crystal & symmetry & case & functional & remark & result \\
\hline
β′-AgZn & Pm-3m & - & r²SCAN & - & resistivity rise at 300 K 0.34 % per K; resistivity at 77 K 1.1 μΩ cm; resistivity of 8nm wire along best of three axes at 300 K 14 μΩ cm; current weighted mean free path at 300 K 16 nm; Drude lifetime at 300 K 9.7 fs; electronic thermal conductivity by Wiedemann Franz at 300 K 140 W/(m K) \\
WGe$_{2}$ & I4/mmm & - & HSE06 + SOC & - & undoped conductivity over relaxation time (a, 300 K) 130 ×10¹⁸ per Ω m s; undoped conductivity over relaxation time (a, 600 K) 130 ×10¹⁸ per Ω m s; undoped conductivity over relaxation time (a, 900 K) 140 ×10¹⁸ per Ω m s; undoped conductivity over relaxation time (c, 300 K) 170 ×10¹⁸ per Ω m s; undoped conductivity over relaxation time (c, 600 K) 180 ×10¹⁸ per Ω m s; undoped conductivity over relaxation time (c, 900 K) 200 ×10¹⁸ per Ω m s \\
La$_{2}$MoSiO$_{8}$ & P2$_{1}$/c & - & r²SCAN & - & rms displacement along one axis at 0 K (La) 0.034 Å; rms displacement along one axis at 0 K (Mo) 0.036 Å; rms displacement along one axis at 0 K (Si) 0.041 Å; rms displacement along one axis at 0 K (O) 0.061 Å \\
Bi$_{2}$AsS$_{2}$ & C2/m & 300 K & r²SCAN+rVV10 & - & lattice thermal conductivity 2.0 W/(m K); isotopically pure lattice thermal conductivity 2.0 W/(m K); lattice thermal conductivity in 100 nm grains 1.4 W/(m K); lattice thermal diffusivity 1.3 mm²/s; isochoric heat capacity 1.53 MJ/(m³ K); heat capacity weighted anharmonic linewidth percent of frequency 3.2 \\
MgSiF$_{6}$ & R$\bar{3}$ & 600 K & r²SCAN & - & cubic forces at classical thermal displacements percent of harmonic 19; four phonon percent of heat carrying phonons scattering 37; tunnelling percent of conductivity 14 \\
hexagonal Pd$_{2}$Ge & - & 300 K & r²SCAN & metallic, and in good metals electrons carry most of the heat; the lattice part leaves out scattering by electrons, so may be too high & electronic thermal conductivity by Wiedemann Franz at 300 K 44 W/(m K); lattice thermal conductivity (a) 1.0 W/(m K); lattice thermal conductivity (b) 1.0 W/(m K); lattice thermal conductivity (c) 1.4 W/(m K) \\
PtS$_{2}$ & Fd$\bar{3}$m & - & r²SCAN & - & strongest infrared line 314 cm-1; strongest infrared line's intensity 370 km/mol; total infrared intensity 378 km/mol; highest polar longitudinal frequency 330 cm-1 \\
SrZnPF & P4/nmm & - & r²SCAN + SOC & The undoped crystal's own electrons and holes change the coefficient by 10 μV/K or more up to 10¹⁸ per cm³ at 900 K, and the second set's often at heavier doping and lower temperature too. Those values hang on the gap, and on giving electrons and holes the same relaxation time. r2SCAN usually makes a gap too narrow. HSE06 gives these bands a gap of 1.69 eV & undoped conductivity over relaxation time (600 K) 0.00013 ×10¹⁸ per Ω m s; undoped conductivity over relaxation time (900 K) 0.0095 ×10¹⁸ per Ω m s \\
Na$_{2}$Mn$_{2}$S$_{3}$ & C2/c & - & r²SCAN and HSE06 & - & electronic permittivity 4.20; ionic permittivity 3.81; refractive index 2.05; birefringence 0.108; reflectance below the gap 0.118; electronic polarisability 18.2 Å³ per formula unit \\
Dy2O3 & Ia-3 & holes & r²SCAN + SOC & The holes are so heavy that they may hop rather than move in bands, which the calculation assumes & Seebeck coefficient at 600 K (doping 1e+18 per cm³) 809 μV/K; Seebeck coefficient at 600 K (doping 1e+19 per cm³) 610 μV/K; Seebeck coefficient at 600 K (doping 1e+20 per cm³) 412 μV/K; Seebeck coefficient at 600 K (doping 1e+21 per cm³) 214 μV/K \\
HgC$_{10}$N$_{2}$H$_{8}$Br$_{2}$ & Cmmm & - & r²SCAN+rVV10 & - & formation energy -0.06 eV/atom \\
KHoBeF$_{6}$ & P2$_{1}$/m & 300 K & r²SCAN & - & frequency below which heat is carried in 100 nm grains (50%) 61 cm-1; frequency below which heat is carried in 100 nm grains (90%) 337 cm-1 \\